DFT results

We ran Stillinger-Weber (force field) on CdHg5Se6 in No. 157 and found that its volume is 28.1 Å³/atom.